Computed values

- (100) ThSiSeS₃ surface [C2, monoclinic]: r2SCAN surface energy γ 0.29 J/m²
- Cs2InGaSe4 [C2]: r2SCAN heat of formation -1.14 eV per atom